Ag2O3 (space group Fdd2, orthorhombic), In dopant on an Ag site (In(Ag)), 25% In doping
functional: DD-PBE0
calculated widest gap near the Fermi level: 1.227 eV
calculated gap between filled and empty levels: 1.227 eV

akimotoite (MgSiO3) (space group R-3, rhombohedral)
functional: HISS
calculated widest gap near the Fermi level: 9.444 eV
calculated gap between filled and empty levels: 9.444 eV
experiment: MgSiO3 (enstatite, Pbca): band gap 8.8 eV (300 K, normal-incidence specular reflectance)